First-principles data

| Compound | Space group | System | Theory | Remark | Result |
|---|---|---|---|---|---|
| zinc-blende GaAs | F-43m | Ru on Ga's site, net spin 1 μB at charge 0 and 2 μB at charge -1 | HISS + one-dimensional multiphonon theory with HSE06 coupling | the spin is unsure; from an extrapolated curve; depends on where the coupling is taken; such values missed their lab check badly, and real capture can be far faster | direct multiphonon capture cross-section at 300 K (electron capture at charge 0) 2e-22 cm² |
| the reaction cod* → cyclo[CH2CH2CHCHCH2CHCHCH]* + H* on Rh(111) | - | cod: 1,5-cyclooctadiene | optB88-vdW//rev-vdW-DF2 | the same calculation in rev-vdW-DF2 missed its lab check | activation barrier from the adsorbed reactant 0.31 eV; energy of the transition state relative to the gas-phase reactant -1.64 eV |